We ran PBEsol on r2SCAN geometries on interstitial C (in the electrode's outer plane; nearest its centre are C at 0.0 Å, Mo at 2.0 Å and Mo at 2.0 Å) in a stack of metal-insulator-metal stack (amorphous Al₂O₃, Mo(110) electrodes, O excess of 6.2 atoms/nm²) (remark: atoms' shifts narrowly missed their lab check; one small model of the interface; the stack has a lower, rebuilt form; includes a wider rearrangement of the stack) and found that its initial-state Mo 3d XPS shift produced by the defect at a single atomic site 3.8 Å from its center is -0.05 eV.